{"compound": "CHCHCCH* + O* -> CHCHCC* + OH* on Ru (10-15)", "method": "RPBE//rev-vdW-DF2", "activation barrier from the separately adsorbed reactants [eV]": 1.22}